First-principles data

Formula & Space group & Theory & Remark & Formation energy [eV per atom] \\
\hline
Hf$_{3}$Zr$_{3}$Rh$_{4}$Cu$_{2}$ & I4/mmm & vdW-DF-cx & doubtful: it includes the strain energy of another functional's geometry & -0.59 \\
Cd$_{3}$Zn$_{4}$Se$_{7}$ & R3 & PET-OMat-S (machine-learned potential) & - & -0.67 \\
Zr4AgAl3 & Pmmm & SOGGA & - & -0.35 \\
Ag2Cu & P4/nmm & DFT (PBEsol) & - & 0.05 \\
Li2SiTe3 & Cc & r2SCAN meta-GGA & - & -0.64 \\
Cd$_{3}$Hg$_{3}$Se$_{2}$Te$_{2}$S$_{2}$ & Cm & r2SCAN meta-GGA & - & -0.45 \\
Zr2VMoGa2 & No. 115 & DFT (PBEsol) & - & -0.45 \\
CdHgSe$_{2}$ & P4/mmm & r2SCAN meta-GGA & - & -0.38 \\
InGa$_{3}$N$_{4}$ & P3m1 & r2SCAN meta-GGA & - & -0.45 \\
In$_{2}$TeSe & P$\bar{6}$m2 & PET-OMAD-S+D3(BJ) (machine-learned potential) & - & -0.30 \\
ZrMo3S4Se2Te2 & P1 & DFT-LDA & doubtful: it includes the strain energy of another functional's geometry & -0.83 \\
MnPt$_{2}$Ni$_{9}$ & P$\bar{3}$m1 & PET-OMat-S (machine-learned potential) & - & -0.09 \\